{"compound": "wurtzite GaN", "space_group": "P63mc", "system": "nearest-neighbor F_i–F_i pair", "method": "r2SCAN", "remark": "the host may rearrange around F_i–F_i(0)", "metastable acceptor ionization energy (0/-1) [eV]": 0.64}
{"compound": "rutile GeO2", "system": "Li_i", "method": "HSE06", "(+1/0) defect level above the top of the valence band [eV]": 3.74, "donor ionization energy (+1/0) [eV]": 0.02}
{"compound": "cubic Hf1 O8 W2", "space_group": "P213", "system": "Nb_W, site 4a at 0.85 0.85 0.85", "method": "HSE06", "remark": "further charges may be stable", "acceptor ionization energy (0/-1) [eV]": 1.38, "(0/-1) defect level below the bottom of the conduction band [eV]": 4.05}
{"compound": "monoclinic Pt2SnS6", "space_group": "C2/m", "system": "substitutional Sm on the Pt site", "method": "DD-RSH-CAM", "remark": "4f levels left out", "acceptor ionization energy (0/-1) [eV]": 0.30, "(0/-1) defect level below the bottom of the conduction band [eV]": 1.69}
{"compound": "strontianite (SrCO3)", "system": "V_Sr", "method": "r2SCAN with HSE06 band edges", "remark": "further charges may be stable", "N_unpaired (q = -1)": 1, "N_unpaired (q = -2)": 0.00}
{"compound": "Cu2AlBS4", "space_group": "I-4", "system": "(101) surface, ending in S over B, S and Al, from the bulk band edges", "method": "r2SCAN", "EA [eV]": 3.59}
{"compound": "hexagonal Rh", "space_group": "P63/mmc", "system": "(10-11) face, terminated by half a layer of Rh over Rh and Rh", "method": "r2SCAN", "vertical relaxation of surface rhodium (negative towards the centre of the slab) [Å]": -0.17}
{"compound": "monoclinic O47 W17", "space_group": "P2/m", "system": "(001) face, terminated by W over O and O and, on the other side, terminated by O over O and WO", "method": "r2SCAN", "γ_avg [J m⁻²]": 0.99, "average tensile surface stress (τ_11 + τ_22)/2 [N/m]": 0.9}
{"compound": "monoclinic Bi1 Ca2 F1", "space_group": "P21/c", "system": "V_F", "method": "r2SCAN+rVV10 with HSE06 band edges", "emission linewidth at 300 K for electron capture by the +1 charge state [eV]": 0.37}
{"compound": "triclinic Bi1 O11 Sr2 V3", "space_group": "P-1", "system": "(001) face, terminated by O over O and SrBiO, from the bulk band edges", "method": "HSE06", "EA [eV]": 2.97}
{"compound": "X2-Y2SiO5", "system": "F_O, site 8f at 0.09 0.5 0.14, in the growth that favours it most", "method": "r2SCAN with HSE06 band edges", "ΔE_f(q = +1) with the Fermi energy at the VBM [eV]": -3.08, "ΔE_f(q = 0) with the Fermi energy at the VBM [eV]": 2.54, "ΔE_f(q = -1) with the Fermi energy at the VBM [eV]": 6.77}
{"compound": "cubic Cu3 Sn1", "space_group": "Pm-3m", "system": "(100) face, terminated by 2 Cu over CuSn", "method": "r2SCAN", "E_vac − E_F [eV]": 4.39}